DFT results

CdTe, Te vacancy, charge 0, atom: Cd with 3 Te at 2.76 to 2.77 Å, 3.4 Å from the defect / HSE06 ΔSCF on r2SCAN geometries (remark: such values missed their lab check, which had only other elements) / core-level Cd 3d binding-energy shift (relative to the perfect crystal) 0.50 eV